First-principles data

Compound; Space group; Case; Theory; Remark; Result
RuAl(110)/Pca2_1-Hf0.5Zr0.5O2(001)/RuAl(110) heterostructure under short-circuit boundary conditions; -; 8 cation planes thick, ordered alloy, CsCl-type RuAl strained to fit the film, abrupt single-domain model, polarization counted from cubic fluorite, with 1/2 O added and 1/2 H added for each outermost cation at its top interface, polarized away from the top interface, at the interface that the polarization points away from; r2SCAN+rVV10; not checked against measurements; "areal density of Zr(film)–Ru(electrode) contacts 5.0 per nm²; minimum Zr(film)–Ru(electrode) interatomic distance d_min 2.97 Å; mean contact distance between the film's zirconium and the electrode's ruthenium atoms 3.36 Å; areal density of Hf(film)–Al(electrode) contacts 2.5 per nm²; minimum Hf(film)–Al(electrode) interatomic distance d_min 3.03 Å; mean contact distance between the film's hafnium and the electrode's aluminum atoms 3.07 Å"
CH3CHCHC* → CH3CCHC* + H* on θ-CuAl2(101) (Al/Cu-terminated); -; -; r2SCAN+rVV10//rev-vdW-DF2; "the same calculation in rev-vdW-DF2 missed its lab check; the surface itself rearranges"; forward barrier Ea,fwd, referenced to the adsorbed reactant 1.13 eV
hexagonal Zr; P63/mmc, hexagonal; migration of the F interstitial, near-isotropic diffusion, value for the slowest direction; PBEsol + harmonic transition-state theory on rescaled r2SCAN geometries and vibrations; not checked against measurements; "log10 diffusivity (m²/s, T = 100 °C) -22.7; log10 diffusivity (m²/s, T = 400 °C) -15.4; log10 diffusivity (m²/s, T = 800 °C) -12.0; activation energy for diffusion from the Arrhenius slope at 400 °C 1.21 eV; log10 D0 (D0 in m²/s, T = 400 °C) -6.4"
a-InGaZnO (In:Ga:Zn = 5:1:3); -; "O atom (bonded to 3 In and 1 Zn; to 4 In and 1 Zn without the defect; 3.01 Å from the defect) at an O vacancy (charge 0; the missing O was bonded to 2 In and 2 Zn; nearest metals Zn at 1.5 Å, In at 1.9 Å, In at 2.0 Å, Zn at 2.9 Å and Zn at 3.5 Å)"; DFT-r2SCAN; "not checked against measurements; a learned potential made the glass; the structure isn't a minimum in HSE06; with the core hole its sign may differ"; "initial-state O 1s core-level binding energy shift relative to the O average in the defect-free film -0.14 eV; O 1s binding energy shift in the initial-state approximation, relative to the same atom without the defect 0.06 eV"